DFT results

| Formula | Space group | Method | Result |
|---|---|---|---|
| Sr2Cu4GeSb3 | P-4m2 | r2SCAN meta-GGA | average partial charge on strontium by Bader partitioning 1.41 e; average partial charge on copper by Bader partitioning -0.14 e; average partial charge on germanium by Bader partitioning -0.33 e; average partial charge on antimony by Bader partitioning -0.64 e |
| Pd2Ag9Au | P-1 | r2SCAN meta-GGA | average partial charge on palladium by Bader partitioning -0.18 e; average partial charge on silver by Bader partitioning 0.07 e; average partial charge on gold by Bader partitioning -0.31 e |
| CeRuIn | C2/m | r2SCAN meta-GGA | average partial charge on cerium by Bader partitioning 1.15 e; average partial charge on ruthenium by Bader partitioning -0.93 e; average partial charge on indium by Bader partitioning -0.23 e |
| Ca6NiBi2 | P-62m | r²SCAN+rVV10 | average partial charge on calcium by Bader partitioning 1.26 e; average partial charge on nickel by Bader partitioning -3.11 e; average partial charge on bismuth by Bader partitioning -2.21 e |
| Ag6CrF12 | R-3 | r2SCAN meta-GGA | average partial charge on silver by Bader partitioning 1.04 e; average partial charge on chromium by Bader partitioning 2.13 e; average partial charge on fluorine by Bader partitioning -0.70 e |
| PSeCl9 | Ima2 | r²SCAN+rVV10 | average partial charge on phosphorus by Bader partitioning 2.95 e; average partial charge on selenium by Bader partitioning 1.30 e; average partial charge on chlorine by Bader partitioning -0.47 e |
| YAlC | Cmcm | r²SCAN+rVV10 | average partial charge on yttrium by Bader partitioning 1.72 e; average partial charge on aluminum by Bader partitioning 0.88 e; average partial charge on carbon by Bader partitioning -2.60 e |
| FrK2Ag3As2 | R-3m | r²SCAN+rVV10 | average partial charge on francium by Bader partitioning 0.71 e; average partial charge on potassium by Bader partitioning 0.77 e; average partial charge on silver by Bader partitioning -0.13 e; average partial charge on arsenic by Bader partitioning -0.92 e |
| Ca2Rh3IrGe4 | P-4m2 | r2SCAN meta-GGA | average partial charge on calcium by Bader partitioning 1.44 e; average partial charge on rhodium by Bader partitioning -0.61 e; average partial charge on iridium by Bader partitioning -0.95 e; average partial charge on germanium by Bader partitioning -0.02 e |
| Ca2TiIrO6 | P2_1/c | r2SCAN meta-GGA | average partial charge on calcium by Bader partitioning 1.61 e; average partial charge on titanium by Bader partitioning 2.30 e; average partial charge on iridium by Bader partitioning 1.79 e; average partial charge on oxygen by Bader partitioning -1.22 e |
| C14H10MnN6Ni | C2/m | r²SCAN+rVV10 | average partial charge on manganese by Bader partitioning 1.59 e; average partial charge on nickel by Bader partitioning 0.76 e; average partial charge on carbon by Bader partitioning 0.39 e; average partial charge on nitrogen by Bader partitioning -1.43 e; average partial charge on hydrogen by Bader partitioning 0.08 e |
| ScAm3O6 | R-3 | r2SCAN meta-GGA | average partial charge on scandium by Bader partitioning 2.08 e; average partial charge on americium by Bader partitioning 2.03 e; average partial charge on oxygen by Bader partitioning -1.36 e |
| Ca2Ir4ZnAs3 | P-4m2 | r2SCAN meta-GGA | average partial charge on calcium by Bader partitioning 1.43 e; average partial charge on iridium by Bader partitioning -0.79 e; average partial charge on zinc by Bader partitioning 0.44 e; average partial charge on arsenic by Bader partitioning -0.05 e |
| Sr4ZnSn8 | Pmm2 | r2SCAN meta-GGA | average partial charge on strontium by Bader partitioning 1.37 e; average partial charge on zinc by Bader partitioning -0.29 e; average partial charge on tin by Bader partitioning -0.65 e |
| FrSc(CO3)2 | C2/c | r2SCAN meta-GGA | average partial charge on francium by Bader partitioning 0.93 e; average partial charge on scandium by Bader partitioning 2.22 e; average partial charge on carbon by Bader partitioning 2.38 e; average partial charge on oxygen by Bader partitioning -1.32 e |
| AgVI3 | R-3 | r²SCAN+U+rVV10 | average partial charge on silver by Bader partitioning 0.31 e; average partial charge on vanadium by Bader partitioning 1.22 e; average partial charge on iodine by Bader partitioning -0.51 e |